formula & space group & system & functional & remark & result \\
\hline
zinc-blende gallium(III) arsenide & F-43m & hydrogen at the arsenic position & DD-RSH-CAM & spin-orbit coupling matters here, and is left out & transition level above valence band (+2/0) 0.52 eV; transition level below conduction band (+2/0) 1.05 eV; transition level above valence band (0/-2) 1.09 eV; transition level below conduction band (0/-2) 0.48 eV \\
rutile magnesium fluoride & - & germanium at the magnesium position & r2SCAN with HSE06 band edges & an unsure finite-size correction; the host's gap may be too narrow & transition level above valence band (+2/0) 4.32 eV; transition level below conduction band (+2/0) 5.15 eV \\